Calculations on RuTiTaO6 [P42nm] (-1.5% biaxial strain in the (001) plane) with PBEsol yield a density of electronic states g(E) within roughly 0.4 eV on either side of the Fermi level of 0.359 states/eV per atom, a spin polarisation near the Fermi level of -50.06 %, a maximum atom-resolved spin moment of 0.744 μ_B, a strain energy of 5.747 meV atom⁻¹ and an average in-plane stress (tensile positive) of -5.300 GPa. Calculations on Bi$_{2}$CoBa [Cmcm, #63] (magnetic ordering: ferromagnetic) with vdW-DF-cx yield a density of electronic states g(E) within roughly 0.4 eV on either side of the Fermi level of 0.906 states/eV per atom, a spin polarisation near the Fermi level of -34.17 % and a maximum atom-resolved spin moment of 0.685 μ_B.